DFT results

Within rev-vdW-DF2//r²SCAN+rVV10, a neutral Bi atom on Si's site in H-covered Si(001)-2×1, strained by −1.5% in its plane (2.29 nm² slab cell) (remark: r2SCAN+rVV10 missed its lab check; the dopant has lost some of that site's bonds) is found to have a surface-layer segregation energy, referenced to the ninth layer, negative if favourable of -0.29 eV.
A neutral As atom on C's site in H-covered diamond(001)-2×1 (1.01 nm² cell) was studied in RPBE//r²SCAN+rVV10 (remark: r2SCAN+rVV10 missed its lab check; a carrier lies partly on the slab's underside; includes a rearrangement of the surface; its electronic state is in doubt; may include the trapping of the dopant's carrier), where its surface-layer segregation energy, referenced to the ninth layer, negative if favourable equals -5.60 eV, its E(layer 2) − E(layer 9) equals -4.29 eV and its segregation energy from the 9th atomic layer to the surface layer, with the displaced H of that site given off as ½ H<sub>2</sub>, negative if favorable equals -7.91 eV.